[r2SCAN+rVV10] LiRh2Ge (Immm): density of states within about 0.4 eV of the Fermi level = 0.252 states/eV per atom
[DFT-r2SCAN] Ti6Al3C2N (Cm, monoclinic), (010) plane strained biaxially by -2.4%: density of states within about 0.4 eV of the Fermi level = 0.411 states/eV per atom, energy relative to the unstrained cell = 17.52 meV/atom, mean in-plane stress, positive in tension = -9.031 GPa
[DFT-PBEsol] HfZrTiN3 (P63mc, hexagonal): density of states within about 0.4 eV of the Fermi level = 0.320 states/eV per atom, shear modulus (Hill average) = 150.5 GPa, Young's modulus (Hill average) = 381.3 GPa, elastic constant C11 = 520.1 GPa, elastic constant C12 = 151.4 GPa, elastic constant C13 = 133.2 GPa
[DFT (LDA)] Ag2Au2Al (C2/m): density of states within about 0.4 eV of the Fermi level = 0.249 states/eV per atom
[HISS] CaLa2InS (P4/mmm, tetragonal): density of states within about 0.4 eV of the Fermi level = 0.427 states/eV per atom, highest zone-centre vibration of the computed cell = 394.3 cm⁻¹
[DFT (LDA)] MgInSc2Ni (Cmcm, orthorhombic): density of states within about 0.4 eV of the Fermi level = 0.621 states/eV per atom
[LAK] V4Si3Ge (R3, rhombohedral): density of states within about 0.4 eV of the Fermi level = 0.516 states/eV per atom
[r2SCAN-L] MoB2 (P63/mmc, hexagonal): density of states within about 0.4 eV of the Fermi level = 0.284 states/eV per atom
[WC] fluorite-type CoSi2: density of states within about 0.4 eV of the Fermi level = 0.325 states/eV per atom
[vdW-DF-C09] TaMo3 (Immm, orthorhombic): density of states within about 0.4 eV of the Fermi level = 0.527 states/eV per atom
[r2SCAN+rVV10] YSc2Rh3Ni3In3 (Imm2): density of states within about 0.4 eV of the Fermi level = 0.625 states/eV per atom
[DFT-PBEsol] V3Co6ZnGa2 (Immm, orthorhombic): density of states within about 0.4 eV of the Fermi level = 0.735 states/eV per atom, spin polarisation near the Fermi level = 45.47 %, shear modulus (Hill average) = 90.37 GPa, Young's modulus (Hill average) = 238.9 GPa, highest zone-centre vibration of the computed cell = 282.4 cm⁻¹, largest spin moment on one atom = 0.821 μB
[DFT (LDA)] Sc8Li3Mg (Cm, monoclinic): density of states within about 0.4 eV of the Fermi level = 1.405 states/eV per atom
[DFT-r2SCAN] Pd4Pt4Ag (I4/mmm, tetragonal): density of states within about 0.4 eV of the Fermi level = 1.352 states/eV per atom, highest zone-centre vibration of the computed cell = 189.5 cm⁻¹, energy of mixing from Pt8Ag and Pd8Ag in the I4/mmm structure = -23.71 meV/atom
[PBEsol+SOC] CrC4 (Pnnm, orthorhombic), at the lattice parameters of CrB4: density of states within about 0.4 eV of the Fermi level = 0.401 states/eV per atom
[HISS] Ti2FeCoAl8 (I4/mmm, tetragonal): density of states within about 0.4 eV of the Fermi level = 0.271 states/eV per atom, spin polarisation near the Fermi level = 14.98 %, largest spin moment on one atom = 1.737 μB
[r2SCAN+rVV10] ScTi2Co3 (P4/mmm, tetragonal): density of states within about 0.4 eV of the Fermi level = 0.901 states/eV per atom
[DFT (LDA)] LaRu2P2 (Fmmm, orthorhombic): density of states within about 0.4 eV of the Fermi level = 0.508 states/eV per atom
[vdW-DF2] Pt2Co4AlGa5 (I4/mmm, tetragonal): density of states within about 0.4 eV of the Fermi level = 0.417 states/eV per atom
[DFT (LDA)] ScNbMoGa (Cmm2, orthorhombic): density of states within about 0.4 eV of the Fermi level = 0.716 states/eV per atom
[DFT-HSE06] Y3ZnAlIn (I4/mmm, tetragonal): density of states within about 0.4 eV of the Fermi level = 0.423 states/eV per atom, shear modulus (Hill average) = 41.36 GPa, Young's modulus (Hill average) = 102.2 GPa, highest zone-centre vibration of the computed cell = 235.0 cm⁻¹, energy of mixing from Y3ZnAl2 and Y3ZnIn2 in the P4/mmm structure = 11.18 meV/atom, Poisson's ratio (Hill average) = 0.235
[PBEsol+SOC] CrAu5 (Pmmm, orthorhombic): density of states within about 0.4 eV of the Fermi level = 0.435 states/eV per atom, largest spin moment on one atom = 3.572 μB, largest orbital moment on one atom, in size = 0.027 μB
[DFT (LDA)] Ti6Ni4InGa (I4/mmm, tetragonal): density of states within about 0.4 eV of the Fermi level = 1.126 states/eV per atom
[DFT-PBEsol] Ba7CaCd2 (P1): density of states within about 0.4 eV of the Fermi level = 1.261 states/eV per atom, shear modulus (Hill average) = 8.44 GPa, Young's modulus (Hill average) = 20.74 GPa, highest zone-centre vibration of the computed cell = 124.6 cm⁻¹, energy of mixing from Ca4Cd and Ba4Cd in the I4/m structure = 6.527 meV/atom, Poisson's ratio (Hill average) = 0.228
[TM] LaLuSbBi (Cm, monoclinic): density of states within about 0.4 eV of the Fermi level = 0.186 states/eV per atom
[optB86b-vdW] 1T-TaSe2 (P-3m1): density of states within about 0.4 eV of the Fermi level = 0.502 states/eV per atom
[DFT-HSE06] Ca3MgAg2 (P4/mmm, tetragonal): density of states within about 0.4 eV of the Fermi level = 0.622 states/eV per atom
[DFT (LDA)] CrWSb4 (I422, tetragonal): density of states within about 0.4 eV of the Fermi level = 0.777 states/eV per atom, spin polarisation near the Fermi level = 8.20 %, largest spin moment on one atom = 2.233 μB
[DFT-r2SCAN] Sc2Ni3Rh3B4 (Cmmm): density of states within about 0.4 eV of the Fermi level = 0.377 states/eV per atom, highest zone-centre vibration of the computed cell = 758.0 cm⁻¹
[r2SCAN+SOC] HfGa3 (Fmmm, orthorhombic): density of states within about 0.4 eV of the Fermi level = 0.259 states/eV per atom
[DFT-HSE06] Rh3P2 (P-4m2): density of states within about 0.4 eV of the Fermi level = 0.338 states/eV per atom
[N12] LaZnAl (Imm2, orthorhombic): density of states within about 0.4 eV of the Fermi level = 0.649 states/eV per atom